DFT results

compound  symmetry  case  functional  remark  result
tetragonal Zr<sub>2</sub>TiN<sub>2</sub>O  I4/mmm, #139  -  SevenNet-l3i5 (machine-learned potential)  -  Hill shear modulus 84.71 GPa; aggregate Young's modulus Y (VRH) 228.2 GPa; elastic constant C<sub>11</sub> 315.2 GPa; elastic constant C<sub>12</sub> 199.0 GPa; elastic constant C<sub>13</sub> 177.8 GPa; elastic constant C<sub>33</sub> 547.8 GPa
tetragonal LaAgPbSb  P4/nmm, #129  biaxially strained by +1.5% in the (110) plane  PET-OMAD-S (machine-learned potential)  -  mean atomic volume 26.5 Å3/atom
MgZnGeO4  Imma  -  rigid-ion Morse (force field)  without LO-TO splitting  highest phonon wavenumber at q = 0 (without LO–TO splitting) 859 cm^-1
tetragonal TaVTe<sub>8</sub>  P422, #89  biaxially strained by +2.4% in the (110) plane  DFT-PBE  -  mean atomic volume 31.0 Å3/atom
RhCo2Ni  P3m1  -  MACE-MPA-0 (machine-learned potential)  without LO-TO splitting  highest phonon wavenumber at q = 0 (without LO–TO splitting) 250 cm^-1
monoclinic SnSiGe  Cm, #8  -  GFN1-xTB (tight binding)  -  mean atomic volume 25.8 Å3/atom
orthorhombic CuCrSnS<sub>4</sub>  Imma, #74  +4.5% shear, axes [100] and [001]  PET-OMat-S (machine-learned potential)  -  strain energy 5.783 meV atom⁻¹; shear stress component 2.108 GPa
Fe<sub>2</sub>AlO<sub>4</sub> spinel  Fd-3m, #227  biaxially strained by +1.5% in the (111) plane  DFT-PBEsol  -  net magnetization 1.29 μ_B/atom